compound & symmetry & functional & result \\
\hline
C$_9$H$_{10}$ClN$_3$O & P-1, no. 2 & r2SCAN+rVV10 & electrons per atom (filled shells, N 2p) 3.6; band centre from the valence band top (filled shells, N 2p) -4.51 eV; electrons per atom (filled shells, Cl 3p) 5.1; band centre from the valence band top (filled shells, Cl 3p) -3.36 eV \\
Ni$_6$GeB$_2$ & Immm, no. 71 & r2SCAN & electrons per atom (filled shells, B 2p) 2.8; band centre from the Fermi level (filled shells, B 2p) -5.46 eV \\
C$_{11}$H$_9$CuN$_2$O$_6$P & P-1, no. 2 & r2SCAN+rVV10 & electrons per atom (filled shells, C 2p) 2.6; band centre from the valence band top (filled shells, C 2p) -5.46 eV; electrons per atom (filled shells, P 3p) 1.1; band centre from the valence band top (filled shells, P 3p) -6.13 eV; electrons per atom (filled shells, O 2p) 4.9; band centre from the valence band top (filled shells, O 2p) -3.70 eV \\
Y$_2$PdIn & P4/mmm, no. 123 & r2SCAN & electrons per atom (filled shells, Y 4d) 2.0; band centre from the Fermi level (filled shells, Y 4d) -2.12 eV; electrons per atom (filled shells, Pd 4d) 9.3; band centre from the Fermi level (filled shells, Pd 4d) -3.00 eV; electrons per atom (filled shells, In 5s) 1.2; band centre from the Fermi level (filled shells, In 5s) -5.99 eV \\
kieserite-type CoSO$_4$·H$_2$O & - & r2SCAN+U & electrons per atom (filled shells, Co 3d) 7.2; band centre from the valence band top (filled shells, Co 3d) -2.23 eV; electrons per atom (filled shells, H 1s) 0.4; band centre from the valence band top (filled shells, H 1s) -8.07 eV; electrons per atom (filled shells, S 3p) 1.2; band centre from the valence band top (filled shells, S 3p) -6.78 eV \\
Rb$_2$Ca$_2$SbP & P4mm, no. 99 & r2SCAN+rVV10 & electrons per atom (filled shells, P 3p) 4.9; band centre from the valence band top (filled shells, P 3p) -0.63 eV \\
LaPdPtGa & P-6m2 & r2SCAN & electrons per atom (filled shells, Pt 5d) 9.0; band centre from the Fermi level (filled shells, Pt 5d) -3.54 eV; electrons per atom (filled shells, Ga 4s) 1.2; band centre from the Fermi level (filled shells, Ga 4s) -7.01 eV; electrons per atom (filled shells, Ga 4p) 2.1; band centre from the Fermi level (filled shells, Ga 4p) -3.24 eV \\
ScRhPdBi & F-43m, no. 216 & r2SCAN & electrons per atom (filled shells, Bi 6s) 1.7; band centre from the Fermi level (filled shells, Bi 6s) -11.89 eV; electrons per atom (filled shells, Bi 6p) 3.4; band centre from the Fermi level (filled shells, Bi 6p) -4.14 eV \\
Mn$_4$O$_7$F & P1, no. 1 & r2SCAN+U & electrons per atom (filled shells, Mn 3d) 4.8; band centre from the Fermi level (filled shells, Mn 3d) -4.75 eV; electrons per atom (filled shells, O 2p) 4.9; band centre from the Fermi level (filled shells, O 2p) -3.86 eV; electrons per atom (filled shells, F 2p) 5.6; band centre from the Fermi level (filled shells, F 2p) -6.11 eV \\
BaAg6Si2 & P4/mmm & r2SCAN & electrons per atom (filled shells, Ba 5p) 6.0; band centre from the Fermi level (filled shells, Ba 5p) -13.34 eV; electrons per atom (filled shells, Ag 4d) 9.8; band centre from the Fermi level (filled shells, Ag 4d) -4.95 eV; electrons per atom (filled shells, Si 3p) 3.5; band centre from the Fermi level (filled shells, Si 3p) -2.80 eV \\
Rb$_2$K$_2$Hg$_2$O & C2/m, no. 12 & r2SCAN & electrons per atom (filled shells, O 2p) 5.4; band centre from the Fermi level (filled shells, O 2p) -1.66 eV \\
ordered TlI$_{0.2}$Cl$_{0.8}$ & C2/m, no. 12 & r2SCAN+rVV10 & electrons per atom (filled shells, Tl 6s) 1.9; band centre from the valence band top (filled shells, Tl 6s) -3.74 eV; electrons per atom (filled shells, Tl 6p) 0.8; electrons per atom (filled shells, I 5p) 5.2; band centre from the valence band top (filled shells, I 5p) -1.43 eV; electrons per atom (filled shells, Cl 3p) 5.4 \\
TiS2Cl2 & C2/m & r2SCAN+rVV10 & electrons per atom (filled shells, Ti 3d) 2.6; electrons per atom (filled shells, S 3p) 4.2; band centre from the valence band top (filled shells, S 3p) -3.50 eV; electrons per atom (filled shells, Cl 3p) 5.4; band centre from the valence band top (filled shells, Cl 3p) -3.06 eV \\
PtZnGa & Cm, no. 8 & r2SCAN & electrons per atom (filled shells, Ga 4p) 2.4; band centre from the Fermi level (filled shells, Ga 4p) -3.78 eV \\
Pb$_2$SiO$_4$ (lead orthosilicate) & C2/c, no. 15 & r2SCAN & electrons per atom (filled shells, O 2p) 5.1; band centre from the valence band top (filled shells, O 2p) -3.02 eV \\
HfNi5Pt6 & Cmmm & r2SCAN & electrons per atom (filled shells, Hf 5d) 3.0; band centre from the Fermi level (filled shells, Hf 5d) -3.76 eV; electrons per atom (filled shells, Ni 3d) 8.7; band centre from the Fermi level (filled shells, Ni 3d) -1.96 eV; electrons per atom (filled shells, Pt 5d) 9.0; band centre from the Fermi level (filled shells, Pt 5d) -3.77 eV \\
Mg$_3$Zr$_2$Ti$_2$ & Cmmm, no. 65 & r2SCAN & electrons per atom (filled shells, Zr 4d) 3.4; band centre from the Fermi level (filled shells, Zr 4d) -1.61 eV; electrons per atom (filled shells, Ti 3d) 2.8; band centre from the Fermi level (filled shells, Ti 3d) -1.21 eV \\
Li2PaMoO6 & P-1 & r2SCAN & electrons per atom (filled shells, O 2p) 4.8; band centre from the valence band top (filled shells, O 2p) -4.42 eV \\
Sr$_2$NiIrIn$_4$ & Amm2, no. 38 & r2SCAN & electrons per atom (filled shells, In 5p) 2.3; band centre from the Fermi level (filled shells, In 5p) -2.61 eV \\
Cs$_2$SeCl$_6$ (cesium hexachloroselenate) & Fm-3m, no. 225 & r2SCAN+rVV10 & electrons per atom (filled shells, Cs 5p) 6.0; band centre from the valence band top (filled shells, Cs 5p) -5.97 eV; electrons per atom (filled shells, Se 4p) 3.0; electrons per atom (filled shells, Cl 3p) 5.4; band centre from the valence band top (filled shells, Cl 3p) -1.47 eV \\
YIn$_2$AlSe$_6$ & C2/c, no. 15 & r2SCAN+rVV10 & electrons per atom (filled shells, Y 4d) 1.6; electrons per atom (filled shells, In 5s) 1.0; band centre from the valence band top (filled shells, In 5s) -5.85 eV; electrons per atom (filled shells, In 5p) 1.5; electrons per atom (filled shells, Al 3p) 1.7; electrons per atom (filled shells, Se 4p) 4.6 \\
BaSr$_5$Ag & P2$_1$/m, no. 11 & r2SCAN & electrons per atom (filled shells, Ba 5p) 6.0; band centre from the Fermi level (filled shells, Ba 5p) -14.60 eV; electrons per atom (filled shells, Ag 4d) 9.9; band centre from the Fermi level (filled shells, Ag 4d) -4.92 eV \\
KPu$_2$F$_8$ & C2/m, no. 12 & r2SCAN+U & electrons per atom (filled shells, F 2p) 5.5; band centre from the Fermi level (filled shells, F 2p) -5.23 eV \\
LaGeS$_3$ & Pna2$_1$, no. 33 & r2SCAN & electrons per atom (filled shells, La 5d) 1.6; electrons per atom (filled shells, La 4f) 0.2; band centre from the Fermi level (filled shells, La 4f) -2.42 eV; electrons per atom (filled shells, Ge 4s) 1.5; band centre from the Fermi level (filled shells, Ge 4s) -8.43 eV; electrons per atom (filled shells, Ge 4p) 2.1 \\
C$_{18}$H$_{19}$NO & P-1, no. 2 & r2SCAN+rVV10 & electrons per atom (filled shells, C 2p) 2.9; band centre from the valence band top (filled shells, C 2p) -4.59 eV; electrons per atom (filled shells, H 1s) 0.7; band centre from the valence band top (filled shells, H 1s) -5.19 eV; electrons per atom (filled shells, O 2p) 4.5; band centre from the valence band top (filled shells, O 2p) -4.58 eV \\
Cu$_5$Zn & Cmmm, no. 65 & r2SCAN & electrons per atom (filled shells, Cu 3d) 9.8; band centre from the Fermi level (filled shells, Cu 3d) -3.15 eV; electrons per atom (filled shells, Zn 3d) 10; band centre from the Fermi level (filled shells, Zn 3d) -7.75 eV \\
UOBr & R-3m & r2SCAN+rVV10 & electrons per atom (filled shells, Br 4p) 5.2; band centre from the Fermi level (filled shells, Br 4p) -4.20 eV \\
WTeO6 & P21/c & r2SCAN & electrons per atom (filled shells, W 5d) 3.0; band centre from the valence band top (filled shells, W 5d) -4.42 eV; electrons per atom (filled shells, Te 5s) 0.6; band centre from the valence band top (filled shells, Te 5s) -10.04 eV; electrons per atom (filled shells, Te 5p) 1.1; band centre from the valence band top (filled shells, Te 5p) -6.07 eV \\
TiAu$_2$Zn$_2$ & Cmcm, no. 63 & r2SCAN & electrons per atom (filled shells, Ti 3d) 3.2; band centre from the Fermi level (filled shells, Ti 3d) -1.96 eV; electrons per atom (filled shells, Au 5d) 9.7; band centre from the Fermi level (filled shells, Au 5d) -5.30 eV; electrons per atom (filled shells, Zn 3d) 10; band centre from the Fermi level (filled shells, Zn 3d) -7.73 eV \\
BaV$_2$O$_4$(SeO$_3$)$_2$·H$_2$O & P2$_1$/c, no. 14 & r2SCAN & electrons per atom (filled shells, Se 4p) 2.1; band centre from the valence band top (filled shells, Se 4p) -4.55 eV; electrons per atom (filled shells, O 2p) 4.8; band centre from the valence band top (filled shells, O 2p) -2.51 eV \\
ScZrGa$_4$ & Imm2, no. 44 & r2SCAN & electrons per atom (filled shells, Ga 4p) 2.3; band centre from the Fermi level (filled shells, Ga 4p) -3.54 eV \\
Y2RhIr3Si4 & P-4m2 & r2SCAN & electrons per atom (filled shells, Si 3p) 2.8; band centre from the Fermi level (filled shells, Si 3p) -4.55 eV \\